Simulation summary

Q: What does DFT-PBE give for GaAl2P3 (Cc) (+3.6% (010) biaxial strain)?
A: The harmonic average of the effective mass of holes over crystal directions is 0.285 m_0, the ΔE vs. the undeformed cell is 27.61 meV per atom and the mean in-plane normal stress in the tension-positive convention is 5.705 GPa.

Q: What does rVV10 give for CdZn3S2Se2 (R3m)?
A: The harmonic average of the effective mass of holes over crystal directions is 0.242 m_0.

Task: estimate the DFT-PBEsol result for ScIn2Al3N6 (P31m) (remark: doubtful).
Answer: harmonic average of the effective mass of holes over crystal directions 2.734 m_0

Q: What does mBJ give for monoclinic Na2CO3 (+3% axial strain along [001] at fixed cross-section) (remark: doubtful)?
A: The harmonic average of the effective mass of holes over crystal directions is 4.029 m_0.

Q: What does DFT-PBEsol give for HfSn2GeO8 (Cmm2)?
A: The harmonic average of the effective mass of holes over crystal directions is 1.610 m_0.

Task: estimate the DFT-PBEsol result for GaAl6N7 (R3m) (+0.5% (0001) biaxial strain).
Answer: harmonic average of the effective mass of holes over crystal directions 0.730 m_0, ΔE vs. the undeformed cell 0.748 meV per atom and mean in-plane normal stress in the tension-positive convention 2.385 GPa

Q: What does PW91 give for KMgSb (P4/nmm) (-4.5% (001) biaxial strain) (remark: doubtful)?
A: The harmonic average of the effective mass of holes over crystal directions is 0.468 m_0.

Q: What does DFT-PBE give for YAl3O6 (C2/m) (-2.4% biaxial strain in the (001) plane) (remark: doubtful)?
A: The harmonic average of the effective mass of holes over crystal directions is 1.204 m_0.

Task: estimate the DFT-PBEsol result for Ca2AlVO6 (Fm-3m) (at 6 GPa).
Answer: harmonic average of the effective mass of holes over crystal directions 1.024 m_0

Task: estimate the DFT-PBEsol result for ZrGe2N4 (R3m) (-1.5% [0001] uniaxial strain) (remark: doubtful).
Answer: harmonic average of the effective mass of holes over crystal directions 1.102 m_0

Task: estimate the DFT (LDA) result for rhombohedral KNbO3 (R3m) (-1% biaxial strain in the (0001) plane) (remark: doubtful: the result may have an error that comes from the set-up or the analysis).
Answer: harmonic average of the effective mass of holes over crystal directions 1.415 m_0

Q: What does DFT-PBEsol give for LaTaO4 (P-4m2)?
A: The harmonic average of the effective mass of holes over crystal directions is 6.293 m_0.